First-principles data

Calculations on a (001)-oriented surface of Li2SnF6 (lithium hexafluorostannate) (P4_2/mnm) (13.8 Å thick film) with LDA yield an electron affinity of 3.9 eV.

Calculations on CrNi2(001) surface (I4/mmm) (21.3 Å thick film) with r2SCAN yield a work function of 4.4 eV.

With MACE-MPA-0 (machine-learned potential), we obtain for the neutral Sn_Te defect (site 2 of 3) in Sn4GeTe5 (C2/m) (relative to the pure elements, supercell of 30 atoms) (remark: doubtful: the cells may differ in a second way, such as a distortion that only some of them made, so their differences needn't come from the stated change) a defect formation energy of 1.0 eV.

Calculations on the Ir_Rh defect in Li3RhH4 (Cmcm) (substitution level 1/8) with HSE06 yield a calculated widest gap near the Fermi level of 0.937 eV and a calculated gap between filled and empty levels of 0.937 eV.

Calculations on LaScH2I4 (C2/m) with PET-MAD-S 1.6+D3(BJ) (machine-learned potential) yield a volume of 27 Å³ per atom.

With HSE06, we obtain for the Li_Pd defect in Zr2PdAl3 (P6_3/mmc) (substitution level 1/6) a density of states within about 0.4 eV of the Fermi level of 0.668 states/eV per atom.

Calculations on a neutral Be vacancy in CsBeBr3 (C2/m) (40-atom cell, from the pure elements) with HSE06 (remark: doubtful: it includes the strain energy of another functional's geometry) yield a defect formation energy of 4.6 eV.

Calculations on the Te_As defect in luzonite (Cu3AsS4) (substitution level 1/5) with LDA yield a density of states within about 0.4 eV of the Fermi level of 0.335 states/eV per atom.